CuTh2Te6 in Pm | r2SCAN+rVV10 | formation energy from the elements -1.01 eV atom⁻¹
Na3VOS3 in Cmc2_1 | r2SCAN+rVV10 | formation energy from the elements -1.57 eV atom⁻¹
YSBr in Pmmn | optB86b-vdW | formation energy from the elements -2.10 eV atom⁻¹
BaCa in Pm-3m | r²SCAN | formation energy from the elements 0.05 eV atom⁻¹
PdGe2 in Pa-3 | r²SCAN | formation energy from the elements -0.04 eV atom⁻¹
ZrTeI in P-1 | r2SCAN+rVV10 | formation energy from the elements -1.04 eV atom⁻¹
CdBrCl in Pnma | r²SCAN | formation energy from the elements -1.20 eV atom⁻¹
CaGaAl in Pnma | r²SCAN | formation energy from the elements -0.48 eV atom⁻¹
KYSe2 in R-3m | r2SCAN+rVV10 | formation energy from the elements -2.06 eV atom⁻¹
LiCaLaIr3 in R3m | GGA-PBEsol | formation energy from the elements -0.42 eV atom⁻¹
Ti4AlC2P in P-6m2 | GGA-PBEsol | formation energy from the elements -0.91 eV atom⁻¹
Tl3SrCl5 in Cm | r2SCAN+rVV10 | formation energy from the elements -1.74 eV atom⁻¹